Compound, Space group, System, Functional, Remark, Calculated E_gap [eV]
O6Pb2ScTa, P4/mcc, -, PBEsol, -, 1.97
Ag2PdSn4, C2/m, -, HSE06, -, 0.00
Cu4STe5Zr2, Cm, -, r²SCAN0, -, 1.58
Br7ClNb2, Cm, -, HSE06, -, 1.79
Ir3Se2Te4, C2/m, "+1.5% uniaxial strain along [100], other dimensions held", PBEsol, -, 0.00
MgLaCu2, Fm-3m, -, HSE06, -, 0.00
AlB5N4Sb2, R3, -, HSE06, doubtful, 0.34
Bi2Sb4SeTe8, Cm, -, vdW-DF3-opt2, -, 0.29